Computed values

With r²SCAN+U, we obtain for CoO$_{5}$PdSr$_{2}$ (space group Cmc2$_{1}$) a volume dependence of the magnetic moment, ∂ln m/∂ln V of -0.06 and an inverse volume compressibility of 78.0 GPa.
Calculations on HgO$_{6}$TeV (space group C2/c) with HSE yield a largest unsigned sphere-projected magnetic moment among vanadium sites of 0.78 μB.
Calculations on IrZn$_{3}$ (space group I4/mmm) with r²SCAN yield an ε$_{2}$^inter(3 eV) of 11 and an ε$_{2}$^inter(5 eV) of 9.8.
With r²SCAN, we obtain for AuPd$_{8}$Sb$_{2}$ (space group Cm) a zz component of the Sb electric-field-gradient tensor in its principal axis system of -6.22 ×10²¹ V/m², a quadrupole asymmetry parameter for antimony of 0.05, a magnitude of the Sb quadrupole coupling constant of 81.6 MHz and a frequency of the uppermost Sb NQR line of 24.5 MHz.
With r²SCAN, we obtain for InPd$_{3}$ (space group Pm$\bar{3}$m) a bare intraband plasma frequency ħω_p of 5.42 eV, a localised surface plasmon Q factor (−ε$_{1}$/ε$_{2}$) for 633 nm light of 0.47, a total solar absorptance of an opaque surface of 36 %, a visible light transmission (VLT) through a 10 nm film of 21 % and a mean ε2 over 800–2500 nm (interband only, no Drude term) of 25.
With r²SCAN, we obtain for Ag$_{2}$RhSr$_{6}$ (space group P2$_{1}$/c) an ω$_{p}$ of 1.97 eV, a r.m.s. Fermi speed of 3.16 ×10⁵ m/s, a λ × ρ$_{0}$ of 43.8 ×10⁻¹⁶ Ω m², a ħω_p,min of 1.55 eV, a maximum plasma frequency of 2.17 eV and an electrical resistivity times electron mean free path (ρ·λ) for transport along the best axis of 36.5 ×10⁻¹⁶ Ω m².
Calculations on Sc2CBi (space group R-3m) with r²SCAN yield an average Bader volume of Sc of 11.1 Å3, an average Bader volume of C of 19.2 Å3 and an average Bader volume of Bi of 34.2 Å3.
With r²SCAN, we obtain for C13H9CdNO4 (space group C2/c) an E$_{g}$ (r2SCAN, no SOC) of 3.56 eV.
With r²SCAN, we obtain for AlCa$_{2}$Pt$_{4}$Zn$_{3}$ (space group P$\bar{4}$m2) a σ$_{abs}$/V for a small spherical nanoparticle in water at λ = 400–700 nm of 23 μm²/μm³ and a σ$_{abs}$/V for a small spherical nanoparticle in water at λ = 700–1350 nm of 4.4 μm²/μm³.
Calculations on N$_{7}$Sr$_{5}$W$_{2}$ (space group P$\bar{1}$) with HSE yield a theoretical minimum direct energy gap of 2.17 eV, a theoretical E$_{gap}$ with SO coupling of 2.14 eV and a theoretical smallest direct gap including spin–orbit coupling (SOC) of 2.16 eV.
Calculations on Ag$_{3}$La$_{2}$Sn$_{6}$ (space group Cmcm) with r²SCAN yield an average Bader volume of La of 24.1 Å3, an average Bader volume of Ag of 22.0 Å3 and an average Bader volume of Sn of 28.5 Å3.
Calculations on Cu$_{3}$LaPt$_{2}$ (space group Cmmm) with r²SCAN yield an elastic modulus c$_{11}$ of 256 GPa, an elastic modulus c$_{12}$ of 101 GPa, an elastic modulus c$_{13}$ of 101 GPa, an elastic modulus c$_{22}$ of 233 GPa, an elastic modulus c$_{23}$ of 97.9 GPa and an elastic modulus c$_{33}$ of 263 GPa.